First-principles data

Compound	Symmetry	Method	Mean surface energy of the equilibrium shape, from slabs that a learned potential relaxed and DFT didn't [J/m²]	Share of the equilibrium shape on its main form of face, from slabs that a learned potential relaxed and DFT didn't [%]	Flatness of the equilibrium shape, from slabs that a learned potential relaxed and DFT didn't	Elongation of the equilibrium shape, from slabs that a learned potential relaxed and DFT didn't	Sphericity of the equilibrium shape, from slabs that a learned potential relaxed and DFT didn't
HfCoF6	R-3	a learned potential, on slabs that it relaxed and DFT didn't	0.45	99	1	1.04	0.81